β-nickel monoaluminide, (110)-plane biaxial strain: -1% | PBE | density: 5.955 g/cc | mean distance to the closest neighbouring atom: 2.481 Å | shortest bond length from Al to its first coordination sphere: 2.481 Å | first-shell Al bond distance (max.): 2.508 Å | lattice strain perpendicular to the (110) planes: 0.634 %; vs observed: unstrained NiAl (B2, Pm-3m): density 5.9 g/cm³ (approximate)
AlInN₂ in P3m1 | PBE | density: 5.318 g/cc | mean distance to the closest neighbouring atom: 1.967 Å | cell parameter a: 3.336 Å | c: 5.500 Å | average distance from the In site to its 4 nearest neighbors: 2.137 Å
ZrBi₂PbO₆ in R3, ordered, space group R3, 80% unlike pairs | LDA | density: 8.952 g/cc | mean distance to the closest neighbouring atom: 2.170 Å | cell parameter a: 5.847 Å | c: 30.54 Å
BaKH₃ in Pm-3m | PBEsol | density: 2.997 g/cc | mean distance to the closest neighbouring atom: 2.508 Å | cell parameter a: 4.633 Å | average distance from the K site to its 6 nearest neighbors: 2.316 Å
CuAu-ordered InGaSb2 in P-4m2 | r²SCAN | density: 5.551 g/cc | mean distance to the closest neighbouring atom: 2.720 Å | cell parameter a: 4.485 Å | c: 6.366 Å | shortest interatomic distance involving Ga: 2.688 Å
SrTiO3 in P4mm | PBE | density: 4.946 g/cc | mean distance to the closest neighbouring atom: 2.077 Å | cell parameter a: 3.932 Å | c: 3.983 Å | average distance from the Sr site to its 8 nearest neighbors: 2.751 Å; vs observed: SrTiO3 (Pm-3m): density 5.122 g/cm³ (293 K)
Mg2AlVO6 in Cc | PBE | density: 3.151 g/cc | mean distance to the closest neighbouring atom: 1.804 Å | cell parameter a: 10.56 Å | cell parameter along the b axis: 8.446 Å | c: 5.713 Å | conventional-cell β: 112.9 degrees
SbFeO₃ in R3c | PBEsol (remark: not the ground state) | density: 5.982 g/cc | mean distance to the closest neighbouring atom: 1.957 Å | cell parameter a: 5.571 Å | c: 13.98 Å | average distance from the Sb site to its 6 nearest neighbors: 2.339 Å
sodium cobalt oxide (NaCoO₂) in Pmmn | PBE | density: 4.427 g/cc | mean distance to the closest neighbouring atom: 1.996 Å | cell parameter a: 2.846 Å | cell parameter along the b axis: 4.819 Å | c: 6.231 Å | shortest interatomic distance involving Co: 1.883 Å
FeIr in R-3m | PBEsol | density: 16.10 g/cc | mean distance to the closest neighbouring atom: 2.598 Å | cell parameter a: 2.653 Å | c: 12.59 Å | average distance from the Fe site to its 12 nearest neighbors: 2.626 Å
Cd4S2SeTe in P4mm | rev-vdW-DF2 | density: 6.406 g/cc | mean distance to the closest neighbouring atom: 2.700 Å | cell parameter a: 4.010 Å | c: 11.61 Å | average distance from the Cd site to its 3 nearest neighbors: 2.783 Å
VHf₄CN₄ in R3m | PBE | density: 12.25 g/cc | mean distance to the closest neighbouring atom: 2.227 Å | cell parameter a: 3.191 Å | c: 38.41 Å | average distance from the V site to its 6 nearest neighbors: 2.171 Å